With PET-OMAD-S (machine-learned potential), we obtain for ScCN$_2$F in Cmcm a bulk modulus B of 83 GPa.

With PBEsol, we obtain for Ba2OsBiO6 in R-3 (-0.75% uniaxial strain along [1-100]) (remark: not the ground state) a magnetic moment per atom of 0.30 Bohr magnetons per atom.